{"formula": "MgYCuP2", "sg": "P3m1", "case": "(11-20) surface, 12.0 Å film", "xc": "r²SCAN", "ionization potential [eV]": 3.9}
{"formula": "Ir4In3Sn3", "sg": "P2/m", "xc": "r²SCAN", "lattice constant a [Å]": 5.560, "lattice constant b [Å]": 4.492, "lattice constant c [Å]": 7.795, "density [g/cm³]": 12.53, "mean distance to the nearest neighbour [Å]": 2.714, "β of the conventional cell [°]": 90.14}
{"formula": "gallium(III) selenide", "sg": "No. 109", "case": "neutral Se vacancy defect (3-fold site), supercell of 40 atoms", "xc": "HSE06", "theoretical widest gap near the Fermi level [eV]": 2.371, "theoretical gap between filled and empty levels [eV]": 2.371, "experimental value": "undoped Ga2Se3 (β, Cc): band gap = 1.98 eV (300 K, indirect, optical absorption)"}
{"formula": "Hf2Zn3", "sg": "Cmcm", "case": "(001) surface, 6.3 Å film", "xc": "HSE06", "remark": "doubtful: it includes the strain energy of another functional's geometry", "surface energy [J/m²]": 1.7}
{"formula": "HfPd2Cu", "sg": "P4/mmm", "case": "(110) surface, 9.4 Å film", "xc": "TM", "remark": "doubtful: it includes the strain energy of another functional's geometry", "surface energy [J/m²]": 1.8}
{"formula": "Ba2GeO2S2(010) surface", "sg": "No. 11", "case": "slab thickness = 6.1 Å", "xc": "HSE06", "theoretical smallest direct gap [eV]": 4.364}
{"formula": "potassium iodate", "sg": "No. 161", "case": "substitutional Rb impurity at the K site, substituted fraction x = 1/6", "xc": "LDA", "remark": "doubtful: it includes the strain energy of another functional's geometry", "substitution energy [eV]": -0.1}
{"formula": "PdHf2Si2(100) surface", "sg": "No. 12", "case": "slab thickness = 13.4 Å", "xc": "rev-vdW-DF2", "remark": "doubtful: it includes the strain energy of another functional's geometry", "surface energy [J/m²]": 2.3}
{"formula": "A15 Ti3Ir", "sg": "Pm-3n", "case": "Al substituting for Ti, 1 in 24", "xc": "r²SCAN", "substitution energy [eV]": -0.5}
{"formula": "ZrFe2SrO6", "sg": "No. 31", "xc": "rigid-ion Morse (force field)", "remark": "not the ground state", "lowest optical phonon at the zone centre (negative if imaginary) [cm⁻¹]": 86.21}
{"formula": "GaSb", "sg": "R-3m", "xc": "r²SCAN", "theoretical band gap [eV]": 0.3, "experimental value": "GaSb (zincblende, F-43m): band gap = 0.75 eV (300 K, direct)"}
{"formula": "CdMgSeTe(010) surface", "sg": "No. 9", "case": "slab thickness = 17.6 Å", "xc": "r²SCAN+D3(BJ)-ATM", "surface energy [J/m²]": 0.4}